{"formula": "Zn2SnO4", "sg": "Pnma", "xc": "DFT (r2SCAN)", "shear modulus G [GPa]": 22, "E [GPa]": 55}
{"formula": "HfTeSe4", "sg": "P2/m, No. 10", "xc": "HSE06+D3", "calculated min. direct gap [eV]": 1.06, "calculated band gap with SOC [eV]": 0.95, "density [g/cm^3]": 6.89, "energy relative to competing phases [meV atom⁻¹]": 71}
{"formula": "NdMgCu4", "sg": "F-43m, No. 216", "xc": "DFT (r2SCAN)", "cell volume per atom [Å^3/atom]": 16.0}
{"formula": "Ca4N2S", "sg": "I41/amd, No. 141", "xc": "hybrid DFT (HSE06)", "calculated energy band gap [eV]": 2.12}